Relaxed structures from a DFT study of interstitial N at the Si core of the Lomer edge dislocation in SiC (F-43m)

They can include metastable forms and reference structures, such as a clean host or a free molecule. Learned potentials proposed many of the starting structures, and made any amorphous part.

The defect in the dipole's cell (C280NSi280, charge +2, net moment 1 μB), relaxed in r2SCAN:
561
Lattice="15.3561 -15.482 -1.5404 15.3562 15.482 1.5401 0 0 12.3218" pbc="T T T"
Si 15.295 -13.823 -0.002
C 16.951 -12.722 -0.003
C 13.906 -12.65 -0.002
Si 15.738 -9.394 -0.001
Si 18.813 -9.437 0
Si 12.732 -9.316 0
Si 9.727 -9.204 0
C 20.426 -8.352 -0.004
C 14.272 -8.26 0
C 17.308 -8.301 -0.001
C 8.188 -8.187 0
C 11.267 -8.201 0
Si 6.653 -5.152 -0.001
Si 9.727 -5.159 0.001
Si 12.742 -5.077 0.001
Si 15.746 -4.998 0.001
Si 18.831 -4.952 -0.001
Si 21.972 -4.88 -0.002
Si 25.121 -4.881 -0.002
C 8.194 -4.16 0
C 11.203 -4.056 0.002
C 5.185 -4.043 -0.003
C 14.179 -3.917 0.003
C 17.228 -3.867 0
C 20.349 -3.795 -0.002
C 26.745 -3.796 -0.001
C 23.547 -3.697 -0.002
Si 7.035 -0.997 -0.006
Si 9.371 -1.029 0.003
Si 12.329 -0.765 0.024
Si 4.135 -0.688 0
Si 1.098 -0.59 -0.001
Si 15.303 -0.608 0.002
Si 18.381 -0.523 -0.001
Si 28.717 -0.519 -0.001
Si 21.562 -0.366 -0.001
Si 25.533 -0.365 -0.001
N 10.638 0.271 0.04
C 15.056 -14.907 1.539
Si 14.065 -11.562 1.539
Si 17.11 -11.63 1.538
C 18.752 -10.558 1.537
C 15.657 -10.486 1.538
C 12.673 -10.37 1.54
Si 8.188 -7.178 1.54
Si 11.271 -7.184 1.541
Si 14.287 -7.196 1.541
Si 17.326 -7.193 1.54
Si 20.435 -7.2 1.539
Si 23.545 -7.205 1.54
C 6.645 -6.163 1.539
C 9.734 -6.167 1.541
C 12.778 -6.115 1.541
C 15.791 -6.084 1.541
C 18.871 -6.078 1.538
C 21.991 -6.04 1.537
Si 8.194 -3.156 1.533
Si 5.255 -3.002 1.535
Si 11.136 -3.027 1.544
Si 14.076 -2.848 1.549
Si 17.119 -2.769 1.541
Si 20.27 -2.67 1.539
Si 26.826 -2.669 1.539
Si 23.549 -2.538 1.539
C 6.782 -2.018 1.527
C 9.627 -2.025 1.534
C 3.921 -1.757 1.54
C 15.487 -1.683 1.544
C 18.575 -1.617 1.54
C 28.52 -1.615 1.539
C 21.781 -1.483 1.539
C 25.313 -1.483 1.539
Si 6.178 1.434 1.535
Si 3.014 1.593 1.538
Si 13.37 1.581 1.548
Si 16.441 1.656 1.541
Si 19.451 1.757 1.54
Si 27.64 1.758 1.539
Si 22.258 2.087 1.539
Si 24.832 2.087 1.539
C 8.188 2.411 1.51
C 11.615 2.629 1.528
C 4.753 2.662 1.536
C 14.779 2.753 1.54
C 17.826 2.831 1.54
C 20.705 3.051 1.539
C 26.383 3.051 1.539
C 23.544 3.325 1.539
Si 9.755 5.952 1.549
Si 12.91 6.038 1.541
Si 15.992 6.088 1.541
Si 19 6.168 1.54
Si 22.004 6.279 1.54
C 8.186 7.103 1.536
C 11.299 7.118 1.536
C 14.419 7.173 1.54
C 17.459 7.222 1.54
C 20.465 7.283 1.54
Si 18.999 10.418 1.539
Si 12.907 10.53 1.539
Si 15.996 10.491 1.54
C 14.511 11.617 1.539
C 17.564 11.576 1.539
C 12.476 -1.784 1.558
Si 10.191 1.43 1.563
Si 6.608 5.965 1.552
Si 15.301 -13.821 3.079
C 13.909 -12.65 3.079
C 16.958 -12.723 3.078
Si 15.741 -9.395 3.079
Si 18.82 -9.439 3.077
Si 12.733 -9.316 3.08
Si 9.727 -9.204 3.08
C 20.431 -8.355 3.074
C 14.273 -8.261 3.08
C 17.311 -8.304 3.078
C 8.188 -8.187 3.08
C 11.267 -8.201 3.081
Si 9.725 -5.156 3.08
Si 6.653 -5.149 3.077
Si 12.739 -5.075 3.082
Si 15.742 -4.996 3.082
Si 18.828 -4.95 3.078
Si 21.972 -4.88 3.078
Si 25.122 -4.881 3.079
C 8.193 -4.154 3.075
C 11.2 -4.055 3.083
C 5.184 -4.042 3.076
C 14.175 -3.915 3.086
C 17.224 -3.865 3.08
C 20.347 -3.794 3.078
C 26.745 -3.796 3.079
C 23.547 -3.697 3.078
Si 7.035 -1.026 3.081
Si 9.337 -1.038 3.087
Si 4.159 -0.679 3.079
Si 12.227 -0.691 3.09
Si 1.109 -0.587 3.079
Si 15.276 -0.594 3.083
Si 18.372 -0.52 3.08
Si 28.722 -0.518 3.079
Si 21.56 -0.366 3.079
Si 25.534 -0.365 3.079
C 5.888 0.385 3.076
C 10.491 0.37 3.07
C 2.785 0.515 3.078
C 13.593 0.507 3.084
C 16.678 0.572 3.081
C 19.77 0.672 3.08
C 27.32 0.672 3.079
C 22.728 1.07 3.079
C 24.362 1.069 3.079
Si 8.192 3.584 3.094
Si 4.891 3.765 3.079
Si 11.476 3.757 3.087
Si 14.622 3.848 3.082
Si 17.668 3.919 3.081
Si 20.614 4.103 3.08
Si 26.475 4.102 3.08
Si 23.544 4.289 3.08
C 6.594 4.777 3.071
C 9.783 4.774 3.078
C 12.974 4.91 3.076
C 16.073 4.993 3.08
C 19.058 5.113 3.08
C 22.015 5.274 3.08
C 25.072 5.274 3.08
Si 11.296 8.276 3.081
Si 14.407 8.287 3.081
Si 17.448 8.291 3.08
Si 20.463 8.303 3.08
C 9.744 9.439 3.078
C 12.862 9.4 3.079
C 15.943 9.398 3.08
C 18.958 9.373 3.079
Si 14.625 12.719 3.08
Si 17.679 12.657 3.08
C 16.256 13.808 3.08
C 15.056 -14.907 4.619
Si 14.064 -11.562 4.619
Si 17.109 -11.629 4.617
C 18.749 -10.556 4.616
C 15.656 -10.486 4.619
C 12.672 -10.369 4.62
Si 8.187 -7.176 4.62
Si 11.269 -7.182 4.62
Si 14.285 -7.195 4.619
Si 17.324 -7.192 4.616
Si 20.43 -7.196 4.611
Si 23.544 -7.206 4.616
C 6.644 -6.161 4.619
C 9.732 -6.165 4.62
C 12.776 -6.115 4.621
C 15.79 -6.085 4.619
C 18.867 -6.075 4.615
C 21.99 -6.039 4.616
Si 8.188 -3.163 4.622
Si 5.25 -3.007 4.62
Si 11.128 -3.017 4.623
Si 14.056 -2.83 4.622
Si 17.111 -2.765 4.62
Si 20.267 -2.669 4.618
Si 26.827 -2.669 4.619
Si 23.548 -2.538 4.619
C 6.772 -2.033 4.62
C 9.61 -2.039 4.623
C 3.924 -1.755 4.619
C 12.455 -1.763 4.623
C 15.476 -1.677 4.621
C 18.57 -1.616 4.619
C 28.521 -1.615 4.619
C 21.779 -1.483 4.619
C 25.313 -1.483 4.619
Si 6.214 1.439 4.619
Si 10.145 1.442 4.627
Si 3.03 1.598 4.618
Si 13.346 1.593 4.625
Si 16.433 1.659 4.622
Si 19.448 1.758 4.62
Si 27.642 1.758 4.619
Si 22.257 2.087 4.62
Si 24.832 2.087 4.62
C 8.191 2.405 4.619
C 11.602 2.649 4.622
C 4.769 2.66 4.616
C 14.772 2.754 4.622
C 17.823 2.831 4.62
C 20.704 3.051 4.62
C 26.384 3.051 4.62
C 23.544 3.324 4.62
Si 6.618 5.95 4.616
Si 9.756 5.947 4.623
Si 12.908 6.035 4.622
Si 15.991 6.086 4.621
Si 18.999 6.168 4.62
Si 22.004 6.279 4.62
C 8.189 7.104 4.617
C 11.3 7.12 4.62
C 14.418 7.171 4.62
C 17.459 7.222 4.62
C 20.465 7.283 4.62
Si 18.999 10.418 4.618
Si 12.907 10.529 4.62
Si 15.996 10.491 4.62
C 14.511 11.617 4.62
C 17.564 11.576 4.62
C 20.416 -8.341 6.149
Si 15.295 -13.822 6.159
C 13.905 -12.65 6.159
C 16.949 -12.722 6.158
Si 15.736 -9.393 6.157
Si 18.809 -9.432 6.151
Si 12.73 -9.315 6.16
Si 9.725 -9.203 6.16
C 14.269 -8.259 6.159
C 17.304 -8.299 6.156
C 8.187 -8.185 6.161
C 11.265 -8.2 6.16
Si 6.65 -5.151 6.161
Si 9.724 -5.155 6.162
Si 12.738 -5.073 6.16
Si 15.741 -4.995 6.157
Si 18.827 -4.95 6.156
Si 21.97 -4.879 6.157
Si 25.121 -4.881 6.158
C 8.188 -4.16 6.163
C 11.199 -4.055 6.161
C 5.181 -4.045 6.162
C 14.174 -3.914 6.157
C 17.224 -3.865 6.158
C 20.346 -3.795 6.158
C 26.745 -3.796 6.159
C 23.546 -3.697 6.158
Si 7.036 -1.025 6.162
Si 9.338 -1.035 6.164
Si 4.161 -0.677 6.157
Si 12.219 -0.687 6.162
Si 1.109 -0.587 6.159
Si 15.272 -0.592 6.161
Si 18.371 -0.52 6.16
Si 28.722 -0.518 6.159
Si 21.559 -0.366 6.159
Si 25.534 -0.365 6.159
C 5.888 0.385 6.159
C 10.487 0.376 6.166
C 2.785 0.516 6.158
C 13.591 0.508 6.162
C 16.677 0.572 6.161
C 19.77 0.672 6.16
C 27.32 0.672 6.159
C 22.728 1.069 6.16
C 24.362 1.069 6.16
Si 8.179 3.585 6.155
Si 4.889 3.768 6.154
Si 11.477 3.76 6.163
Si 14.621 3.849 6.162
Si 17.668 3.92 6.161
Si 20.614 4.103 6.16
Si 26.474 4.103 6.16
Si 23.544 4.29 6.16
C 6.587 4.786 6.153
C 9.779 4.774 6.163
C 12.975 4.914 6.163
C 16.073 4.993 6.161
C 19.059 5.113 6.16
C 22.015 5.275 6.16
C 25.072 5.274 6.16
Si 11.295 8.275 6.161
Si 14.406 8.285 6.161
Si 17.448 8.291 6.16
Si 20.463 8.304 6.159
C 9.743 9.44 6.159
C 12.861 9.399 6.161
C 15.941 9.397 6.16
C 18.957 9.374 6.159
Si 14.626 12.719 6.16
Si 17.681 12.659 6.159
C 16.258 13.809 6.159
C 15.046 -14.909 7.699
Si 14.056 -11.562 7.699
Si 17.09 -11.628 7.697
C 15.645 -10.482 7.698
C 18.726 -10.545 7.693
C 12.667 -10.368 7.7
Si 8.187 -7.176 7.702
Si 11.269 -7.182 7.701
Si 14.284 -7.194 7.7
Si 17.322 -7.191 7.697
Si 20.429 -7.195 7.693
Si 23.541 -7.202 7.695
C 6.645 -6.161 7.703
C 9.733 -6.165 7.703
C 12.776 -6.113 7.701
C 15.788 -6.083 7.698
C 18.867 -6.075 7.697
C 21.988 -6.039 7.697
Si 8.188 -3.161 7.704
Si 5.251 -3.004 7.703
Si 11.133 -3.02 7.7
Si 14.068 -2.84 7.694
Si 17.116 -2.767 7.698
Si 20.269 -2.67 7.698
Si 26.826 -2.669 7.699
Si 23.547 -2.538 7.699
C 6.775 -2.025 7.709
C 9.613 -2.041 7.704
C 3.918 -1.759 7.695
C 12.475 -1.782 7.69
C 15.486 -1.682 7.698
C 18.574 -1.617 7.699
C 28.519 -1.615 7.699
C 21.78 -1.483 7.699
C 25.312 -1.483 7.699
Si 6.191 1.445 7.696
Si 10.197 1.423 7.717
Si 3.016 1.596 7.697
Si 13.365 1.584 7.702
Si 16.441 1.657 7.701
Si 19.451 1.757 7.7
Si 27.639 1.758 7.7
Si 22.258 2.087 7.7
Si 24.832 2.087 7.7
C 8.146 2.427 7.718
C 11.619 2.646 7.708
C 4.75 2.663 7.696
C 14.78 2.754 7.703
C 17.827 2.831 7.701
C 20.705 3.052 7.7
C 26.383 3.051 7.7
C 23.544 3.325 7.7
Si 9.749 5.946 7.695
Si 6.593 5.976 7.676
Si 12.906 6.033 7.704
Si 15.991 6.087 7.701
Si 19 6.169 7.7
Si 22.004 6.28 7.7
C 8.181 7.106 7.698
C 11.296 7.117 7.705
C 14.416 7.171 7.703
C 17.459 7.223 7.701
C 20.465 7.285 7.7
Si 18.998 10.417 7.701
Si 12.906 10.53 7.7
Si 15.995 10.491 7.699
C 14.51 11.617 7.7
C 17.562 11.575 7.699
Si 15.277 -13.822 9.239
C 16.912 -12.72 9.238
C 13.892 -12.649 9.24
Si 15.735 -9.393 9.239
Si 18.807 -9.433 9.236
Si 12.73 -9.316 9.24
Si 9.726 -9.204 9.241
C 14.269 -8.259 9.24
C 17.303 -8.299 9.239
C 20.418 -8.347 9.238
C 8.187 -8.187 9.241
C 11.266 -8.2 9.241
Si 9.727 -5.156 9.243
Si 6.654 -5.149 9.245
Si 12.74 -5.074 9.241
Si 15.744 -4.996 9.239
Si 18.829 -4.951 9.238
Si 21.971 -4.879 9.238
Si 25.12 -4.881 9.239
C 8.195 -4.154 9.249
C 11.202 -4.052 9.244
C 5.185 -4.042 9.245
C 14.177 -3.914 9.239
C 17.227 -3.867 9.239
C 20.347 -3.795 9.239
C 26.744 -3.796 9.24
C 23.546 -3.697 9.239
Si 7.034 -1.006 9.245
Si 9.361 -1.036 9.242
Si 4.136 -0.688 9.231
Si 12.283 -0.726 9.221
Si 1.098 -0.589 9.238
Si 15.297 -0.6 9.238
Si 18.381 -0.522 9.239
Si 28.717 -0.519 9.239
Si 21.562 -0.366 9.24
Si 25.532 -0.365 9.24
C 10.608 0.3 9.233
C 5.843 0.377 9.231
C 2.765 0.511 9.237
C 13.633 0.493 9.24
C 16.696 0.569 9.241
C 19.778 0.671 9.24
C 27.315 0.671 9.24
C 22.729 1.069 9.24
C 24.362 1.069 9.24
Si 8.092 3.698 9.154
Si 11.485 3.735 9.246
Si 4.841 3.775 9.225
Si 14.63 3.846 9.242
Si 17.671 3.92 9.241
Si 20.615 4.103 9.24
Si 26.471 4.103 9.24
Si 23.543 4.29 9.24
C 6.536 4.829 9.217
C 12.97 4.907 9.25
C 16.075 4.995 9.241
C 19.06 5.114 9.24
C 22.015 5.276 9.24
C 25.07 5.275 9.24
Si 11.294 8.276 9.24
Si 14.406 8.287 9.241
Si 17.448 8.291 9.241
Si 20.463 8.304 9.242
C 9.741 9.44 9.239
C 12.861 9.4 9.241
C 15.942 9.398 9.24
C 18.957 9.373 9.242
Si 14.624 12.719 9.239
Si 17.678 12.657 9.237
C 16.254 13.808 9.238
C 9.758 4.758 9.258
C 7.72 2.459 10.681
C 15.047 -14.909 10.78
Si 14.058 -11.562 10.78
Si 17.092 -11.63 10.779
C 15.648 -10.482 10.78
C 18.734 -10.548 10.78
C 12.669 -10.368 10.781
Si 8.188 -7.178 10.782
Si 11.271 -7.184 10.782
Si 14.286 -7.195 10.781
Si 17.324 -7.192 10.78
Si 20.431 -7.197 10.778
Si 23.542 -7.203 10.779
C 6.645 -6.164 10.782
C 9.735 -6.167 10.782
C 12.778 -6.115 10.782
C 15.79 -6.084 10.781
C 18.869 -6.076 10.78
C 21.99 -6.04 10.779
Si 8.197 -3.156 10.788
Si 5.256 -3 10.783
Si 11.14 -3.025 10.785
Si 14.079 -2.848 10.782
Si 17.123 -2.77 10.78
Si 20.272 -2.67 10.78
Si 26.826 -2.669 10.78
Si 23.548 -2.538 10.78
C 6.788 -2.015 10.786
C 9.628 -2.021 10.795
C 3.921 -1.758 10.778
C 12.48 -1.78 10.785
C 15.492 -1.685 10.781
C 18.578 -1.618 10.78
C 28.519 -1.616 10.78
C 21.782 -1.484 10.78
C 25.312 -1.483 10.78
Si 10.508 1.251 10.808
Si 5.976 1.433 10.768
Si 2.961 1.598 10.776
Si 13.435 1.572 10.779
Si 16.461 1.655 10.78
Si 19.458 1.757 10.78
Si 27.633 1.758 10.78
Si 22.259 2.087 10.78
Si 24.83 2.087 10.78
C 11.722 2.612 10.807
C 4.635 2.676 10.773
C 14.818 2.754 10.783
C 17.839 2.832 10.781
C 20.709 3.053 10.781
C 26.379 3.052 10.78
C 23.544 3.325 10.781
Si 6.599 5.977 10.766
Si 9.744 5.955 10.775
Si 12.907 6.037 10.782
Si 15.991 6.088 10.781
Si 19 6.168 10.781
Si 22.004 6.279 10.781
C 8.18 7.108 10.778
C 11.294 7.118 10.781
C 14.417 7.172 10.782
C 17.459 7.222 10.781
C 20.465 7.283 10.781
Si 18.999 10.419 10.782
Si 12.906 10.53 10.78
Si 15.995 10.491 10.78
C 14.51 11.617 10.78
C 17.563 11.576 10.779
C 8.746 1.672 10.926
C 5.851 0.384 12.316
C 2.767 0.513 12.319
C 13.614 0.497 12.327
C 16.691 0.57 12.322
C 19.776 0.671 12.321
C 27.316 0.671 12.32
C 22.729 1.07 12.321
C 24.362 1.069 12.321
Si 11.503 3.745 12.325
Si 4.845 3.763 12.32
Si 14.632 3.847 12.323
Si 17.672 3.919 12.321
Si 20.615 4.103 12.321
Si 26.472 4.103 12.321
Si 23.544 4.29 12.321
C 6.563 4.794 12.311
C 9.772 4.76 12.305
C 12.977 4.915 12.323
C 16.077 4.995 12.323
C 19.06 5.114 12.322
C 22.016 5.275 12.321
C 25.071 5.275 12.321
Si 11.295 8.277 12.32
Si 14.407 8.288 12.321
Si 17.448 8.291 12.322
Si 20.462 8.303 12.322
C 9.742 9.44 12.32
C 12.861 9.4 12.321
C 15.942 9.398 12.321
C 18.957 9.372 12.321
Si 14.624 12.719 12.32
Si 17.678 12.656 12.32
C 16.254 13.808 12.32
Si 8.146 3.7 12.426
